Task: estimate the r²SCAN result for PdAu2Zn3 [P4/mmm].
Answer: mean Bader effective charge QB of Pd -0.49 e, mean Bader effective charge QB of Au -0.62 e and mean Bader effective charge QB of Zn 0.57 e

Task: estimate the r²SCAN result for Y4GaSeS2 [P2/m].
Answer: mean Bader effective charge QB of Y 1.72 e, mean Bader effective charge QB of Ga -2.05 e, mean Bader effective charge QB of Se -1.56 e and mean Bader effective charge QB of S -1.63 e

Q: What does r2SCAN+rVV10 give for CaAgLiI4 [No. 74]?
A: The mean Bader effective charge QB of Li is 0.91 e, the mean Bader effective charge QB of Ag is 0.37 e, the mean Bader effective charge QB of Ca is 1.52 e and the mean Bader effective charge QB of I is -0.70 e.

Task: estimate the r2SCAN+rVV10 result for Ga8InAg3Se14 [No. 8].
Answer: mean Bader effective charge QB of Ag 0.31 e, mean Bader effective charge QB of In 0.71 e, mean Bader effective charge QB of Ga 1.07 e and mean Bader effective charge QB of Se -0.73 e

Task: estimate the r2SCAN+U result for AlFe2YSr2O7 [No. 46].
Answer: mean Bader effective charge QB of Sr 1.60 e, mean Bader effective charge QB of Y 2.20 e, mean Bader effective charge QB of Fe 1.35 e, mean Bader effective charge QB of Al 2.55 e and mean Bader effective charge QB of O -1.52 e

Task: estimate the r²SCAN result for MgAg5Ga2 [I4/mmm].
Answer: mean Bader effective charge QB of Mg 1.58 e, mean Bader effective charge QB of Ag -0.31 e and mean Bader effective charge QB of Ga -0.01 e

Task: estimate the r²SCAN result for Zn3PdY4 [No. 123].
Answer: mean Bader effective charge QB of Y 1.52 e, mean Bader effective charge QB of Pd -1.79 e and mean Bader effective charge QB of Zn -1.43 e

Q: What does r²SCAN give for Ga2Er [No. 191]?
A: The mean Bader effective charge QB of Er is 1.57 e and the mean Bader effective charge QB of Ga is -0.78 e.

Task: estimate the r2SCAN+rVV10 result for HgGa2Se2 [R-3m].
Answer: mean Bader effective charge QB of Hg 0.01 e, mean Bader effective charge QB of Ga 0.73 e and mean Bader effective charge QB of Se -0.73 e

Q: What does r2SCAN+rVV10 give for MgY2Sb4 [No. 115]?
A: The mean Bader effective charge QB of Y is 1.69 e, the mean Bader effective charge QB of Mg is 1.53 e and the mean Bader effective charge QB of Sb is -1.23 e.

Task: estimate the r²SCAN result for Al3Zn2Au5 [No. 2].
Answer: mean Bader effective charge QB of Au -1.28 e, mean Bader effective charge QB of Zn 0.43 e and mean Bader effective charge QB of Al 1.84 e

Task: estimate the r²SCAN result for BiPd4As [No. 11].
Answer: mean Bader effective charge QB of Pd -0.16 e, mean Bader effective charge QB of Bi 0.45 e and mean Bader effective charge QB of As 0.19 e

Q: What does r2SCAN+U+rVV10 give for MnRbSeCl6 [No. 1]?
A: The mean Bader effective charge QB of Rb is 0.88 e, the mean Bader effective charge QB of Mn is 1.56 e, the mean Bader effective charge QB of Se is 0.66 e and the mean Bader effective charge QB of Cl is -0.52 e.

Task: estimate the r²SCAN result for Mg [No. 139].
Answer: mean Bader effective charge QB of Mg 0.00 e

Task: estimate the r²SCAN result for V2CrCo3Ga2 [Pn-3m].
Answer: mean Bader effective charge QB of V 0.93 e, mean Bader effective charge QB of Cr 0.22 e, mean Bader effective charge QB of Co -0.61 e and mean Bader effective charge QB of Ga -0.13 e

Q: What does r2SCAN+rVV10 give for WMoSeS3 [P-6m2]?
A: The mean Bader effective charge QB of W is 1.47 e, the mean Bader effective charge QB of Mo is 1.17 e, the mean Bader effective charge QB of Se is -0.50 e and the mean Bader effective charge QB of S is -0.71 e.

Q: What does r²SCAN give for IrSnO4 [No. 65]?
A: The mean Bader effective charge QB of Sn is 2.60 e, the mean Bader effective charge QB of Ir is 1.84 e and the mean Bader effective charge QB of O is -1.11 e.

Task: estimate the r²SCAN result for Cu3F8 [P21/c].
Answer: mean Bader effective charge QB of Cu 1.65 e and mean Bader effective charge QB of F -0.62 e

Q: What does r²SCAN give for Rh7Ni [No. 225]?
A: The mean Bader effective charge QB of Ni is 0.33 e and the mean Bader effective charge QB of Rh is -0.05 e.

Q: What does r2SCAN+rVV10 give for Sn2AgKBr6 [No. 1]?
A: The mean Bader effective charge QB of K is 0.86 e, the mean Bader effective charge QB of Ag is 0.53 e, the mean Bader effective charge QB of Sn is 1.15 e and the mean Bader effective charge QB of Br is -0.62 e.

Q: What does r²SCAN give for SrSi2O5 [No. 64]?
A: The mean Bader effective charge QB of Sr is 1.66 e, the mean Bader effective charge QB of Si is 3.32 e and the mean Bader effective charge QB of O is -1.66 e.

Q: What does r²SCAN give for Ba4Nb2O9 [P63/m]?
A: The mean Bader effective charge QB of Ba is 1.60 e, the mean Bader effective charge QB of Nb is 2.77 e and the mean Bader effective charge QB of O is -1.33 e.

Q: What does r2SCAN+U+rVV10 give for Fe2CaI8 [No. 12]?
A: The mean Bader effective charge QB of Ca is 1.52 e, the mean Bader effective charge QB of Fe is 1.14 e and the mean Bader effective charge QB of I is -0.47 e.

Q: What does r2SCAN+rVV10 give for C12H11FeNO5S [No. 2]?
A: The mean Bader effective charge QB of N is -1.33 e, the mean Bader effective charge QB of H is 0.13 e, the mean Bader effective charge QB of Fe is 1.04 e, the mean Bader effective charge QB of C is 0.43 e, the mean Bader effective charge QB of O is -1.20 e and the mean Bader effective charge QB of S is -0.29 e.